Computed values

compound & system & functional & remark & result \\
\hline
alpha-cristobalite SiO$_{2}$(101) with mixed OSiMe3/OH termination (2.4 and 2.4 groups/nm², respectively) & band of the rock of CH3 bonded to Si (mixed with the antisymmetric Si-C stretch of CH3 bonded to Si; motion of the slab's own bonds; the 3rd highest in wavenumber of 3 such; 12 modes per cell), cell area 1.6 nm² & r2SCAN+rVV10 & one of several forms of this termination; less sure, as it couples to atoms that were held & relative weight of the specified vibration in the band 48 % \\
hydroxylated ($\bar{1}$11) surface of monoclinic HfO$_{2}$, bearing 2.3 terminal and 2.3 bridging OH groups per square nanometre & reaction O-H* + HfI4 → O-HfI3* + HI (first ligand exchange), 1.31 nm² surface cell & ωB97M-V//r2SCAN+rVV10 & not checked against measurements & energy of the separated products relative to the separated reactants -1.84 eV; reaction energy at the most stable site found, from separated reactants to separated products -2.54 eV; E$_{rxn}$ with the gaseous product still adsorbed, relative to the separated reactants -2.57 eV; desorption energy of the gaseous product 0.73 eV \\
anatase TiO2 with 1 Er for Ti and 1 Ta for Ti in 8 formula units & lowest arrangement found, stress-free, space group P1, the ideal anatase cell's axes a ≤ b & GGA-PBEsol & the same calculation in r2SCAN+rVV10 missed its lab check; the cell is polar, so this may be a frozen ferroelectric's response & a-axis soft-mode frequency 125 1/cm; b-axis soft-mode frequency 118 1/cm; soft-mode frequency (E ∥ c) 265 1/cm; soft-mode fraction of the ionic dielectric tensor component ε$_{ion}$,aa 0.22; Δε$_{soft}$/ε$_{ion}$ along b 0.23; soft-mode dielectric strength normalised to the sum over all polar phonons (E ∥ c) 0.20 \\
reaction W((CH3)3CN)(N(CH3)2)2* → W((CH3)3CN)(N(CH3)2)* + N(CH3)2* on Si-terminated tetragonal WSi2(112) & - & rev-vdW-DF2 & this method puts whole depositions too far uphill & ΔE of reaction with adsorbates at infinite separation -0.59 eV \\